| Compound | System | Method | Largest C-Mo-Cl angle [degrees] |
|---|---|---|---|
| gaseous MoCl(CO)4⁻ | singlet, anion of: tetracarbonylchloromolybdenum | ωB97X-D3(BJ) | 138 |